DFT results

LDA predicts that rhombohedral MoRe₃S₄Te₄ (R3m, No. 160) (remark: doubtful) has a DOS near E_F (about ±0.4 eV) of 0.241 states/eV per atom. PBEsol gives monoclinic Hf₃Nb₄C₃N₄ (Cm, No. 8) (+1% strain along [010], no Poisson relaxation) a DOS near E_F (about ±0.4 eV) of 0.335 states/eV per atom, an E(ε) − E(0) of 1.712 meV/atom and an axial stress under uniaxial loading (tensile positive) of 5.159 GPa. PET-OMAD-S (machine-learned potential) gives cubic CaAu₂In (Fm3̄m, No. 225) (fixed YAu₂In cell) a lowest optical-branch frequency at the BZ center (negative for an imaginary mode) of 54.89 cm^-1. r2SCAN gives tetragonal Pb₂HfSnO₆ (I4mm, No. 107) a conduction-band effective mass of 0.32 m₀. r2SCAN predicts that Ge5Si3 (P3m1) (+1.5% biaxial strain in the (0001) plane) has a calculated smallest direct gap of 0.509 eV. LDA gives trigonal Pb₂SSe (P3m1, No. 156) a formation energy of -0.40 eV per atom. PBE predicts that CaZnCo2Al8 (Cmmm) has a volume per atom of 17.2 Å³/atom. PBEsol gives orthorhombic PbHg₂ZnTe₄ (Pmm2, No. 25) (under biaxial strain of -0.5% in the (001) plane) a volume per atom of 35.0 Å³/atom. PBEsol predicts that Zn2SSe (P3m1) (at 1 GPa) has a lowest optical-branch frequency at the BZ center (negative for an imaginary mode) of 59.10 cm^-1 and a mean high-frequency relative permittivity of 6.592. MACE-MPA-0 (machine-learned potential) predicts that tetragonal HfTa₃O₈ (P4/mmm, No. 123) has a volume per atom of 10.6 Å³/atom. PBE predicts that hexagonal TiSiC₂ (P6₃mc, No. 186) has a conduction-band effective mass of 0.38 m₀. GFN1-xTB (tight binding) predicts that trigonal Ga₂PAs (P3m1, No. 156) (+3% biaxial (0001) strain at constant perpendicular cell length) has an E(ε) − E(0) of 18.72 meV/atom and a direction-averaged in-plane stress σ_ip (positive for tension) of 3.996 GPa. MACE-MPA-0 (machine-learned potential) gives hexagonal LaTiPb (P6₃/mmc, No. 194) a bulk modulus of 52 GPa. PBE gives hexagonal ZnS (under biaxial strain of +1.2% in the (0001) plane) a lowest optical-branch frequency at the BZ center (negative for an imaginary mode) of 67.76 cm^-1 and a mean high-frequency relative permittivity of 5.856. Experimentally, unstrained ZnS (phase not stated) has an electronic permittivity of 5. PBE gives a two-dimensional (2D) nanosheet of CrSe₂ (+4% in-plane uniaxial strain perpendicular to the shortest lattice vector, other dimensions fixed) a DOS near E_F (about ±0.2 eV) of 0.763 states/eV per atom, a spin polarization near E_F of 83.40 %, a highest spin moment of any atom of 2.393 μB, an E(ε) − E(0) of 8.951 meV/atom and a σ_2D (uniaxial, tensile positive) of 1.962 N/m. r2SCAN gives NiMnV2O7 (C2) a net spin moment of 0.64 μ_B/atom.